Computed values

Crystal	Space group	Case	Functional	Traction at a rigid opening displacement of 0.25 Å [GPa]	Traction at a rigid opening displacement of 0.45 Å [GPa]	Traction at a rigid opening displacement of 0.53 Å [GPa]	Traction at a rigid opening displacement of 0.65 Å [GPa]	Traction at a rigid opening displacement of 0.9 Å [GPa]	Traction at a rigid opening displacement of 1.4 Å [GPa]
Ru	P6₃/mmc	(0001) cleavage through a layer of substitutional Pd on Ru sites, 3.95 Pd per nm² or 1 per 4 primitive cells of the plane, neutral cell, cut between atomic planes 2.13 Å apart	r²SCAN	29.9	35.9	36.2	35.5	31.1	19.2